Computed values

* Ag3Ga2AlSe6 [I-4]: GGA-PBEsol modulus of rigidity (Hill average) 18.31 GPa, Young's modulus (Voigt–Reuss–Hill average) 49.94 GPa, C11 79.60 GPa, C12 54.12 GPa
* AuCoS2 [P2/c], Hg_Au defect, 1 in every 8 substituted: HSE calculated width of the largest electronic gap close to EF 0.788 eV, calculated HOMO-LUMO gap 0.000 eV
* WMo3Se4Te4, neutral Mo-on-Se antisite (site 3 of 4) in a sheet, 72-atom cell: rMS-RPBEl net μ_spin per cell 2 Bohr magnetons, maximum atom-resolved spin moment 1.703 Bohr magnetons
* La5RuTe4 [I4/m], (001) surface plane, 12.8 Å thick: HSE (remark: doubtful: it includes the strain energy of another functional's geometry) γ_surf 0.42 J/m2